Simulation summary

Compound & Space group & System & Theory & Surface energy [J/m²] \\
\hline
TlNbI3Br2Cl & P1 & (10-1) surface & r2SCAN+rVV10 & 0.16 \\
SrCrO4 & P21/c & (010) surface, no spin & DFT-r2SCAN & 0.38 \\